DFT results

* amorphous In-Zn-O with In:Zn = 1:3, Zn atom (neighbours O at 2.02, 2.04, 2.10, 2.11 and 2.13 Å; nearest metal Zn at 2.82 Å), defect-free, melt-quenched sample 5: r2SCAN ΔSCF (remark: not checked against measurements; a learned potential made the glass) Zn 2p chemical shift in binding energy, referenced to the average of all Zn sites in the defect-free film 0.01 eV
* amorphous In-Zn-O with In:Zn = 1:5, Zn atom (with a share of the trapped electrons; neighbours O at 1.86, 1.92 and 1.93 Å; nearest metal Zn at 2.81 Å; 3.41 Å from the defect) at an O vacancy (charge 0; the missing O was bonded to 4 Zn; nearest metals Zn at 1.6 Å, Zn at 1.7 Å, Zn at 1.8 Å, Zn at 2.0 Å and Zn at 3.4 Å): LAK ΔSCF on r2SCAN geometries (remark: not checked against measurements; a learned potential made the glass) Zn 2p chemical shift in binding energy, referenced to the average of all Zn sites in the defect-free film 0.54 eV
* amorphous Ga-Zn oxide (Ga:Zn = 1:5), nearest metal to an H on metal at an O vacancy holding two H (charge 0): HSE06 ΔSCF on r2SCAN geometries (remark: not checked against measurements; a learned potential made the glass; most sites include a lasting rearrangement of the glass) Zn 2p chemical shift with respect to the average Zn 2p binding energy in the defect-free film, highest of 10 sites where that atom is zinc 0.70 eV, Zn 2p ΔBE spread (1σ over the 10 selected sites that are Zn) 0.34 eV
* amorphous In-Zn-O with In:Zn = 1:2, Zn atom (with a share of the trapped electrons; neighbours O at 1.97, 1.97 and 2.22 Å; nearest metal Zn at 2.36 Å; 2.2 Å from the defect) at interstitial H (charge -1; as a hydroxyl; nearest metals Zn at 2.2 Å, Zn at 2.5 Å, Zn at 2.6 Å, In at 2.8 Å and In at 2.9 Å): LAK ΔSCF on r2SCAN geometries (remark: not checked against measurements; a learned potential made the glass; it may ionize in a larger cell; metals trap two of the electrons, and in HSE06 such forms are almost never as stable as charge +1; without the cell's charged background, about 0.2 eV higher per unit of positive charge) Zn 2p chemical shift in binding energy, referenced to the average of all Zn sites in the defect-free film -0.60 eV
* a-HfO₂/a-In₃GaZn₂O₈ stack, Zn atom (bonded to 4 O at 1.89 to 1.98 Å; 3.9 Å from the defect's centre; 0.3 Å into the amorphous In3GaZn2O8 from the interface) at interstitial O (charge 0; 0.4 Å into the amorphous In3GaZn2O8 from the interface) in a stack: r2SCAN ΔSCF on HSE06 geometries (remark: atoms' shifts narrowly missed their lab check; one small model of the interface) Zn 2p core-electron binding energy shift (ΔCEBE), zeroed at the interior average of the amorphous In₃GaZn₂O₈ film without the defect -0.05 eV
* amorphous Ga-Zn-O with Ga:Zn = 1:2, Zn atom (with a share of the trapped electrons; neighbours O at 1.94, 1.98 and 2.00 Å; nearest metal Zn at 2.50 Å; 1.76 Å from the defect) at an O vacancy with one H 3.9 Å away (charge -1; as H on metal; the missing O was bonded to 4 Zn; the metals nearest to the vacant site are Zn at 1.6 Å, Zn at 1.8 Å, Zn at 1.9 Å, Zn at 2.1 Å and Zn at 2.9 Å): LAK ΔSCF on r2SCAN geometries (remark: not checked against measurements; a learned potential made the glass; it may ionize in a larger cell; metals trap two of the electrons, and in HSE06 such forms are almost never as stable as charge +1; without the cell's charged background, about 0.2 eV higher per unit of positive charge) Zn 2p chemical shift in binding energy, referenced to the average of all Zn sites in the defect-free film -0.69 eV